Compound  System  Method  Remark  Result
wurtzite CdSe (P6₃mc) containing 1.1×10²¹ cm⁻³ of Al on the Cd site (6.25% substitution)  neutral dopants in a periodic supercell, lattice constants fixed at the undoped r2SCAN+rVV10 values, without SOC  TASK on r2SCAN geometries  the same calculation in HSE06 missed its lab check  optical effective mass along c (undoped host with as many electrons in rigid bands) 0.441 m_e; optical effective mass perpendicular to c (undoped host with as many electrons in rigid bands) 0.492 m_e
Br:CdS in the wurtzite (P6₃mc) structure at [Br] = 2.8×10²⁰ cm⁻³, i.e. 1.39% of the S sites  neutral dopants in a periodic supercell, lattice constants fixed at the undoped r2SCAN+rVV10 values, without SOC  LAK on r2SCAN geometries  the same calculation in HSE06 missed its lab check  optical effective mass along c (undoped host with as many electrons in rigid bands) 0.300 m_e; optical effective mass perpendicular to c (undoped host with as many electrons in rigid bands) 0.325 m_e
anatase TiO2 (I41/amd) with F on 3.12% of the O sites (1.8×10²¹ cm⁻³)  periodic array of neutral dopants, at the undoped r2SCAN lattice, no spin-orbit coupling  r2SCAN  the same calculation in HSE06 missed its lab check  optical effective mass along c (undoped host with as many electrons in rigid bands) 13.7 m_e; optical effective mass perpendicular to c (undoped host with as many electrons in rigid bands) 0.760 m_e
heavily Ta-doped α-Ga2O3 (R-3c), [Ta] = 6.5×10²⁰ cm⁻³ (1.56% of Ga sites)  periodic charge-neutral dopants, lattice of the undoped crystal from r2SCAN, site point group 1, no spin-orbit coupling  r2SCAN  the same calculation in HSE06 missed its lab check; another form is close in energy, and other methods may prefer it  optical effective mass along c (undoped host with as many electrons in rigid bands) 0.385 m_e; optical effective mass perpendicular to c (undoped host with as many electrons in rigid bands) 0.368 m_e
iodine-doped 2H-WS2 (P63/mmc) at a doping concentration of 2.3×10²¹ cm⁻³ (6.25% of S sites)  neutral dopants periodically arranged in the layered bulk, cell fixed to the undoped r2SCAN+rVV10 one, spin-orbit interaction omitted  TASK on r2SCAN+rVV10 geometries  the same calculation in HSE06 missed its lab check  optical effective mass along c (undoped host with as many electrons in rigid bands) 1.11 m_e; optical effective mass perpendicular to c (undoped host with as many electrons in rigid bands) 0.533 m_e
bromine-doped 2H-WSe2 (P63/mmc) at a doping concentration of 2.0×10²¹ cm⁻³ (6.25% of Se sites)  neutral dopants periodically arranged in the layered bulk, cell fixed to the undoped r2SCAN+rVV10 one, spin-orbit interaction omitted  LAK on r2SCAN+rVV10 geometries  the same calculation in HSE06 missed its lab check  optical effective mass along c (undoped host with as many electrons in rigid bands) 0.593 m_e; optical effective mass perpendicular to c (undoped host with as many electrons in rigid bands) 0.649 m_e
Al-doped Zn2SnO4 (P4122), 12.5% Al_Zn, 3.1×10²¹ cm⁻³  periodic supercell, dopant charge state q = 0, site next to 6 O, undoped r2SCAN cell parameters, SOC not included  r2SCAN  the same calculation in HSE06 missed its lab check  optical effective mass along c (undoped host with as many electrons in rigid bands) 0.580 m_e; optical effective mass perpendicular to c (undoped host with as many electrons in rigid bands) 0.596 m_e
InAlP2 (P-4m2) with Te on 3.12% of the P sites (6.8×10²⁰ cm⁻³)  ordered alloy, periodic array of neutral dopants, at the undoped r2SCAN lattice, no spin-orbit coupling  LAK on r2SCAN geometries  the same calculation in HSE06 missed its lab check  optical effective mass along c (undoped host with as many electrons in rigid bands) 0.363 m_e; optical effective mass perpendicular to c (undoped host with as many electrons in rigid bands) 0.534 m_e
2H-WSe2:Ti (P63/mmc, [Ti] = 6.7×10²⁰ cm⁻³, 4.17% of W sites)  neutral dopants periodically arranged in the layered bulk, cell fixed to the undoped r2SCAN+rVV10 one, spin-orbit interaction omitted  r2SCAN on r2SCAN+rVV10 geometries  the same calculation in HSE06 missed its lab check  optical effective mass along c (undoped host with as many holes in rigid bands) 1.29 m_e; optical effective mass perpendicular to c (undoped host with as many holes in rigid bands) 0.747 m_e
GaN (P63mc) with Zr on 6.25% of the Ga sites (2.7×10²¹ cm⁻³)  periodic array of neutral dopants, at the undoped r2SCAN lattice, no spin-orbit coupling  TASK on r2SCAN geometries  the same calculation in HSE06 missed its lab check; dopant states pin the Fermi level, so the carrier count is an estimate  optical effective mass along c (undoped host with as many electrons in rigid bands) 0.448 m_e; optical effective mass perpendicular to c (undoped host with as many electrons in rigid bands) 0.509 m_e
GaAlAs2 (space group P-4m2) in which Si replaces 3.12% of the Al atoms (3.4×10²⁰ cm⁻³)  long-range-ordered alloy, regularly spaced neutral dopants, constrained to the pristine r2SCAN cell, no SO coupling  r2SCAN  the same calculation in HSE06 missed its lab check  optical effective mass along c (undoped host with as many electrons in rigid bands) 0.337 m_e; optical effective mass perpendicular to c (undoped host with as many electrons in rigid bands) 0.254 m_e
Si3Ge (space group P-4m2) in which Be replaces 2.08% of the Si atoms (7.5×10²⁰ cm⁻³)  ordered alloy, periodic neutral dopants, 2Si+2Ge neighbor site, undoped r2SCAN lattice parameters, site sym. mm2, w/o SOC  HSE06 on r2SCAN geometries  this method missed its lab check; another form is close in energy, and other methods may prefer it  optical effective mass along c (undoped host with as many holes in rigid bands) 0.374 m_e; optical effective mass perpendicular to c (undoped host with as many holes in rigid bands) 0.375 m_e
Cl-doped Zn2SnO4 (P4122), 3.12% Cl_O, 1.5×10²¹ cm⁻³  periodic array of neutral dopants, site beside 3 Zn and 1 Sn, at the undoped r2SCAN lattice, site symmetry 1, no SOC  HSE06 on r2SCAN geometries  this method missed its lab check  optical effective mass along c (undoped host with as many electrons in rigid bands) 0.449 m_e; optical effective mass perpendicular to c (undoped host with as many electrons in rigid bands) 0.457 m_e
2H-WSe2 (P63/mmc) with V on 12.5% of the W sites (2.0×10²¹ cm⁻³)  bulk layered crystal, periodic array of neutral dopants, at the undoped r2SCAN+rVV10 lattice, no spin-orbit coupling  TASK on r2SCAN+rVV10 geometries  the same calculation in HSE06 missed its lab check  optical effective mass along c (undoped host with as many holes in rigid bands) 1.58 m_e; optical effective mass perpendicular to c (undoped host with as many holes in rigid bands) 0.708 m_e
α-Ga2O3 (R-3c) with H on 1.04% of the O sites (6.5×10²⁰ cm⁻³)  periodic array of neutral dopants, at the undoped r2SCAN lattice, no spin-orbit coupling  r2SCAN  the same calculation in HSE06 missed its lab check  optical effective mass along c (undoped host with as many electrons in rigid bands) 0.385 m_e; optical effective mass perpendicular to c (undoped host with as many electrons in rigid bands) 0.368 m_e
InAlP2 (space group P-4m2) in which Mg replaces 3.12% of the In atoms (3.4×10²⁰ cm⁻³)  long-range-ordered alloy, regularly spaced neutral dopants, constrained to the pristine r2SCAN cell, no SO coupling  LAK on r2SCAN geometries  the same calculation in HSE06 missed its lab check  optical effective mass along c (undoped host with as many holes in rigid bands) 0.749 m_e; optical effective mass perpendicular to c (undoped host with as many holes in rigid bands) 0.591 m_e
InN:Se (P6_3mc, N_Se = 4.5×10²⁰ cm⁻³, substitutional on 1.39% of the N sublattice)  periodic dopants in the neutral charge state, lattice vectors of the r2SCAN-relaxed undoped host, spin-orbit effects omitted  r2SCAN  the same calculation in HSE06 missed its lab check  optical effective mass along c (undoped host with as many electrons in rigid bands) 0.314 m_e; optical effective mass perpendicular to c (undoped host with as many electrons in rigid bands) 0.344 m_e
ZnO:Y (P6_3mc, N_Y = 5.9×10²⁰ cm⁻³, substitutional on 1.39% of the Zn sublattice)  periodic dopants in the neutral charge state, lattice vectors of the r2SCAN-relaxed undoped host, spin-orbit effects omitted  LAK on r2SCAN geometries  the same calculation in HSE06 missed its lab check  optical effective mass along c (undoped host with as many electrons in rigid bands) 0.389 m_e; optical effective mass perpendicular to c (undoped host with as many electrons in rigid bands) 0.403 m_e
α-Ga2O3 (R-3c) with Zr at 6.25% of the Ga positions and a dopant density of 2.6 × 10²¹ /cm³  periodic dopants in the neutral charge state, lattice vectors of the r2SCAN-relaxed undoped host, spin-orbit effects omitted  HSE06 on r2SCAN geometries  this method missed its lab check  optical effective mass along c (undoped host with as many electrons in rigid bands) 0.538 m_e; optical effective mass perpendicular to c (undoped host with as many electrons in rigid bands) 0.501 m_e
GaAlAs2 (P-4m2) containing 1.4×10²¹ Cd atoms/cm³ in place of 12.5% of the Ga atoms  long-range-ordered alloy, regularly spaced neutral dopants, constrained to the pristine r2SCAN cell, no SO coupling  LAK on r2SCAN geometries  the same calculation in HSE06 missed its lab check  optical effective mass along c (undoped host with as many holes in rigid bands) 0.527 m_e; optical effective mass perpendicular to c (undoped host with as many holes in rigid bands) 0.525 m_e
2H-MoTe2:As (P63/mmc, [As] = 4.1×10²⁰ cm⁻³, 1.56% of Te sites)  neutral dopants periodically arranged in the layered bulk, cell fixed to the undoped r2SCAN+rVV10 one, spin-orbit interaction omitted  TASK on r2SCAN+rVV10 geometries  the same calculation in HSE06 missed its lab check  optical effective mass along c (undoped host with as many holes in rigid bands) 1.79 m_e; optical effective mass perpendicular to c (undoped host with as many holes in rigid bands) 0.926 m_e